Simulation summary

## first intermediate in the aqueous cleavage of the Si-N bond of Si(NHSiH3)(NH2)2-NHSiH3 (a cluster model of silicon nitride) by water, 3 further explicit waters, in pure water, associative path; at this point: adduct
ωB97M-V/SMD//B3LYP-D4 results
Si-N Wiberg bond order (bond to the leaving group): 0.71
intrinsic atomic orbital charge on the central Si: 1.72 e
intrinsic atomic orbital charge on the leaving N: -1.16 e
Si-O Wiberg bond order (new bond): 0.59

## the MnP-type NiSi(010) / 3.5 F atoms per nm² / MnP-type NiSi(010) junction, listed from the bottom up, close-packed rows parallel
DFT (PBEsol) results
remark: the same calculation in r2SCAN missed its lab check; an idealized interface; the parted faces rebuild
work of separation (at the weakest cut): 2.48 J/m²

## α-cristobalite SiO2(101) with 4.9 single silanols per nm², etch step (*O)3Si(SH) + HF(g) → (*O)2SiF(SH) + *OH (HF breaking the Si-O back bond), 1.63 nm² cell
RPBE//r²SCAN+rVV10 results
remark: r2SCAN+rVV10 missed its lab check on barriers
activation barrier (from the adsorbed state): 1.45 eV
transition-state energy (relative to the separated reactants): 1.13 eV
reverse barrier: -0.08 eV
overall barrier (largest rise from any state to a later one): 1.54 eV

## a single Cu adatom on Co(0001) with a quarter monolayer of C
RPBE results
remark: the added element's arrangement is assumed
distance to the nearest Co atom (at the easiest hop's saddle): 2.40 Å
height above the clean surface's outermost atom (at the easiest hop's saddle): 0.94 Å
Bader charge (at the easiest hop's saddle): 0.31 e
magnitude of its Hirshfeld spin moment (at the easiest hop's saddle): 0.06 μB

## AlHI* → AlI* + H* on Al/Rh-terminated RhAl(110)
harmonic transition-state theory on optB88-vdW//rev-vdW-DF2 results
remark: the same calculation in rev-vdW-DF2 missed its lab check on barriers
log10 of the backward rate constant in s⁻¹ (300 °C, per site at unit coverages): 12.0

## non-crystalline InGaZnO₄ formed by cooling at 3 kelvin per picosecond, O atom (bonded to 2 In, 1 Ga and 1 Zn; 2.78 Å from the defect) at an O vacancy holding one H (charge +1; as H on metal; the missing O was bonded to 3 In and 1 Zn; nearest metals In at 2.1 Å, In at 2.1 Å, In at 2.5 Å, Zn at 2.7 Å and Ga at 3.1 Å)
HSE06 on r²SCAN geometries results
remark: such values missed their lab check; a learned potential made the glass
quadrupole coupling C_Q of ¹⁷O: -1.81 MHz

## amorphous mixed oxide of indium, gallium and zinc in the atomic proportions 3:1:1, In atom (neighbours O at 2.13, 2.16, 2.20, 2.26 and 2.57 Å; H at 1.79 Å; nearest metal Ga at 3.01 Å; 1.79 Å from the defect) at interstitial H (charge -1; as H on metal; nearest metals In at 1.8 Å, Ga at 1.8 Å, In at 3.1 Å, Ga at 3.1 Å and In at 3.4 Å)
r²SCAN ΔSCF results
remark: not checked against measurements; a learned potential made the glass; usually not the lowest form at this charge; without the cell's charged background, about 0.2 eV higher per unit of positive charge
core-level In 3d binding-energy shift (relative to its element's mean in the defect-free film): -0.27 eV

## clean Si(100) surface with the p(2×2) buckled-dimer reconstruction, recoil ejection of Si from the surface, kick 50° from the outward normal at a random open azimuth to the Si atom, which has 3 Si-Si bonds to the surface and is outermost, 1.18 nm² cell at 0 K, one trajectory after a recoil of 14.27 eV
r²SCAN molecular dynamics results
greatest force pulling the Si back: 2.32 eV/Å
rise of the Si at the greatest force: 1.37 Å
angle of its flight from the normal (as the Si comes clear): 80 degrees
kinetic energy of its lateral motion (as the Si comes clear): 6.67 eV
kinetic energy of the slab (as the Si comes clear): 0.56 eV
largest displacement in the slab (as the Si comes clear): 0.82 Å

## amorphous In-Ge oxide (In:Ge = 5:1)
DD-PBE0 results
remark: a learned potential made the glass; not checked against measurements; larger cells give narrower gaps
computed gap with tail states: 3.01 eV

## amorphous mixed oxide of indium, gallium and zinc in the atomic proportions 1:3:2, Ga atom (bonded to 5 O; 2.93 Å from the defect) at an O vacancy holding one H (charge +1; as H on metal; the missing O was bonded to 3 Ga and 1 Zn; nearest metals Ga at 1.8 Å, Ga at 2.2 Å, Ga at 2.3 Å, Zn at 2.3 Å and Ga at 2.9 Å)
LAK on r²SCAN geometries results
remark: such values missed their lab check; a learned potential made the glass
quadrupole coupling C_Q of ⁷¹Ga: -21.7 MHz

## reaction of adsorbed IrCl₃ with adsorbed Si(CH₃)₃ to form adsorbed IrCl₂ and SiCl(CH₃)₃ on Ir(111)
optB88-vdW//rev-vdW-DF2 results
remark: the same calculation in rev-vdW-DF2 missed its lab check
activation barrier from the separately adsorbed reactants: 1.44 eV

## the reaction RuO(OH)* + H* → RuO* + H2O* on Ru(10-15)
harmonic transition-state theory on optB88-vdW//rev-vdW-DF2 results
remark: the same calculation in rev-vdW-DF2 missed its lab check on barriers
log10 of the forward rate constant in s⁻¹ (200 °C, per site at unit coverages): -1.8
log10 of the forward rate constant in s⁻¹ (300 °C, per site at unit coverages): 0.9
log10 of the forward rate constant in s⁻¹ (400 °C, per site at unit coverages): 2.8
log10 of the backward rate constant in s⁻¹ (300 °C, per site at unit coverages): 4.2

## gas-phase reaction Ti(C6H6)2 → Ti(C6H6) + C6H6
a collision-limit estimate on ωB97M-V//PBE0-D3(BJ) with Lindemann falloff results
remark: not checked against measurements; unsure, as CCSD(T) disagrees; a ground state's spin is unsure; the products need a change of spin
log10 of an upper bound on the rate constant in s⁻¹ (300 °C, in 100 Pa of N2): -5.3

## 2H-WSe₂, Ag atom occupying a W lattice site (Ag_W)
HSE06 hybrid DFT results
distance from the Ag atom to its nearest neighbour, Se (charge -2): 2.56 Å
displacement of the Ag atom from the lattice site (charge -2): 0.41 Å

## δ-Ni₂Si(100) slab in which one Ni atom 3.8 Å below the Ni-terminated surface is replaced by Ga, c > a > b cell setting, Ga does not stay on the site when relaxed
r²SCAN+rVV10 on rescaled rev-vdW-DF2 geometries results
remark: the same calculation in rev-vdW-DF2 missed its lab check on pure metals; the clean slab may be magnetic; a host atom moved far off its site
substitution energy (Ga taken from gaseous GaH3 minus 3/2 H2, Ni returned to ferromagnetic solid Ni): -0.40 eV

## amorphous mixed oxide of indium, gallium and zinc in the atomic proportions 2:1:1, Zn atom (bonded to 6 O; to 4 O without the defect; 3.79 Å from the defect) at an O vacancy (charge +2; the missing O was bonded to 3 In and 1 Zn; nearest metals In at 2.4 Å, Zn at 2.5 Å, In at 2.6 Å, In at 2.6 Å and In at 3.4 Å)
r2SCAN meta-GGA results
remark: such values missed their lab check; a learned potential made the glass
quadrupole coupling C_Q of ⁶⁷Zn: 17.2 MHz
field-gradient asymmetry η: 0.65

## coincidence interface of Al-terminated θ-CuAl2(001) with Ti(0001), heterointerface cell of 3:15 surface cells at 15°, Ti lattice strained to fit by 0.1% and -3.6%
DFT (PBEsol) results
remark: not checked against measurements; an idealized interface; the partner is strained, as a thick film wouldn't be; the partner has distorted; the interface was relaxed in a higher electronic state; its electronic or magnetic state is unsure
work of cleaving inside the CuAl2, leaving its interfacial layer attached: 2.40 J/m²

## hydrogen-passivated germanium (001) surface with 2×1 periodicity, reaction Sn (second layer) + Ge (top layer) → Sn (top layer) + Ge (second layer) (direct exchange between the top two layers; the two bonded atoms swap places directly, with no adatom or vacancy to help), surface cell area 2.56 nm²
r²SCAN+rVV10 results
zero-point correction to the activation barrier: -0.10 eV
zero-point correction to the reaction energy: -0.02 eV

## fluorinated wurtzite ZnO (101̄0) surface with an F coverage of 11.9 nm⁻², reaction Zn(CH3COO)2* → Zn vacancy + Zn(CH3COO)2(g) at a top Zn atom (originally bonded to 4 F and 1 O), surface unit cell of 1.34 nm²
RPBE//r²SCAN+rVV10 results
remark: not checked against measurements; the surface is metastable, as it has a lower form
desorption energy of the etch product: 1.09 eV

## Pca2₁ ZrO₂ with 3.12% Sr on cation sites, compensated by vacancies on 1.56% of O sites, (111) film, +3% biaxial strain, Zr₃₁SrO₆₃ SQS cell, homogeneous polarization switching via the tetragonal phase
HSE06 on r²SCAN+rVV10 geometries results
remark: not checked against measurements; the tetragonal structure is distorted; the reversed state isn't stable
barrier to reach the tetragonal phase: 9.4 meV per formula unit

## Mo(NO)* → Mo* + NO* on the Mo(110) surface
r²SCAN+rVV10//rev-vdW-DF2 results
remark: this method puts whole depositions too far uphill; a ligand is bound by another atom than usual
reaction energy (each species adsorbed separately): -0.04 eV

## gaseous Sb(NH2), name: amidoantimony
binary-encounter-Bethe (BEB) theory on Hartree-Fock orbitals with an ωB97M-V threshold results
remark: not checked against measurements; a ground state's spin is unsure
total electron-impact ionization cross section at 8 eV: 0.0851 Å²
total electron-impact ionization cross section at 10 eV: 0.676 Å²
total electron-impact ionization cross section at 12 eV: 1.41 Å²
total electron-impact ionization cross section at 15 eV: 2.64 Å²
total electron-impact ionization cross section at 20 eV: 4.28 Å²
total electron-impact ionization cross section at 30 eV: 6.30 Å²

## hydroxylated (111) surface of MgO with 13.1 bridging OH nm⁻², reaction OH* + EtSH → SEt* + H2O (surface group's replacement), surface cell area 0.91 nm²
ωB97M-V//r²SCAN+rVV10 results
remark: not checked against measurements
adsorption energy before reaction (negative if bound): -0.42 eV

## fluorinated β-Ga₂O₃(010) with 11.6 F/nm², ligand transfer F* + AlCl3 → Cl* + AlFCl2, which hands Cl to a top Ga atom (originally bonded to 3 F and 2 O), surface unit cell of 1.37 nm²
r²SCAN+rVV10 results
remark: this method missed its lab check on barriers; a higher saddle may lie on the way; the surface is metastable, as it has a lower form
activation barrier (from the adsorbed state): 0.70 eV
transition-state energy (relative to the separated reactants): -1.86 eV
reverse barrier (from the adsorbed products): 0.85 eV
overall barrier (largest rise from any state to a later one, desorption included): 2.09 eV

## gaseous SiMeI2, name: diiodo(methyl)silicon
binary-encounter-Bethe (BEB) theory on Hartree-Fock orbitals with an ωB97M-V threshold results
remark: not checked against measurements
total electron-impact ionization cross section at 50 eV: 16.4 Å²
total electron-impact ionization cross section at 70 eV: 16.3 Å²
total electron-impact ionization cross section at 100 eV: 14.9 Å²
total electron-impact ionization cross section at 200 eV: 10.9 Å²
total electron-impact ionization cross section at 500 eV: 6.02 Å²
total electron-impact ionization cross section at 1000 eV: 3.55 Å²

## reaction CH₃OO⁺(g) → O₂(g) + CH₃⁺(g), parent molecule: methylperoxyl radical
ωB97M-V//ωB97X-D3(BJ) results
remark: not checked against measurements; the ion is at best metastable
dissociation energy at 0 K: 0.96 eV

## shorted MFM stack of CoSi₂(110)/o-Hf₀.₅Zr₀.₅O₂(001) (Pca21)/CoSi₂(110), 8 cation planes thick, ordered alloy, fluorite-type CoSi2 strained to fit the film, abrupt single-domain model, polarization counted from cubic fluorite, at the interface that the polarization points away from
r²SCAN+rVV10 results
remark: not checked against measurements
areal density of contacts from the film's Zr to the electrode's Si: 7.6 per nm²
shortest length of contacts from the film's Zr to the electrode's Si: 2.92 Å
mean length of contacts from the film's Zr to the electrode's Si: 3.15 Å
areal density of contacts from the film's Hf to the electrode's Co: 1.3 per nm²
shortest length of contacts from the film's Hf to the electrode's Co: 3.55 Å
mean length of contacts from the film's Hf to the electrode's Co: 3.55 Å

## fragmentation of an isolated Si(OH)₂ molecule into Si(OH)⁻ and OH upon electron attachment
B2GP-PLYP-D3(BJ)//ωB97X-D3(BJ) results
remark: not checked against measurements
thermochemical threshold energy at 0 K: 4.98 eV

## SiF⁺ + NH₂ + 2e⁻ channel in electron ionization of gas-phase SiF(NH₂)
B2GP-PLYP-D3(BJ)//ωB97X-D3(BJ) results
remark: not checked against measurements
thermochemical threshold energy at 0 K: 11.91 eV

## TiN(100) (clean surface), N atom (bonded to 2 C and Si, and to Ti of the surface; one of 2 alike) of intact adsorbed SiMe2(NMe2)2, at a coverage of 0.86/nm²
r²SCAN ΔSCF on r²SCAN+rVV10 geometries results
remark: not checked against measurements; the hole is probably overscreened in this small cell
core-level N 1s binding-energy shift (relative to N bonded to 2 C and Si in gaseous SiMe2(NMe2)2, after adding the adsorbate-free surface's work function): -0.09 eV
final-state (screening) part of the N 1s shift (relative to N bonded to 2 C and Si in gaseous SiMe2(NMe2)2, after adding the adsorbate-free surface's work function): -1.94 eV

## the gas-phase ion-pair formation e⁻ + Hf(NH2) → Hf⁺ + NH2⁻ + e⁻
r²SCAN-D4//ωB97X-D3(BJ) results
remark: not checked against measurements; an atom's spin-orbit lowering may be too small
thermochemical threshold energy at 0 K: 10.36 eV

## 211 MAX phase V₂AlC, orientation-averaged, single crystal, diffuse surface scattering (p = 0)
PBEsol + a Boltzmann size-effect model results
remark: not checked against measurements; its bulk resistivity comes from a calculation that missed its lab check
thin-film resistivity at 295 K (5 nm thick): 41.3 μΩ cm
thin-film resistivity at 295 K (10 nm thick): 32.6 μΩ cm
thin-film resistivity at 295 K (20 nm thick): 27.9 μΩ cm
thin-film resistivity at 295 K (50 nm thick): 25.3 μΩ cm